Simulation summary

Calculations on Ru at the coincidence interface of Ir(111) with Al-terminated α-Al2O3(0001) (one solute atom per 0.77 nm², matched at 3:1 surface cells, rotated by 30°, Al2O3 strained by -1.1% and -1.1%) with DFT (PBEsol) (remark: not checked against measurements; an idealized interface, with no sites tried inside the Al2O3; the cell's two interfaces act on each other across the thin layer) yield an E_seg at the most favorable segregation site, relative to a substitutional site in bulk Ir (negative if bound) of -0.10 eV.

Calculations on Zr segregant at the Ta-terminated Ir(111)/WC-type TaN(0001) coincidence interface (1 solute per 1.02 nm², 16:13 surface unit cell match, twist angle 13.9°, TaN strain 2.7% and 2.7%) with RPBE (remark: not checked against measurements; an idealized interface, with no sites tried inside the TaN) yield an E_seg at the most favorable segregation site, relative to a substitutional site in bulk Ir (negative if bound) of 0.00 eV.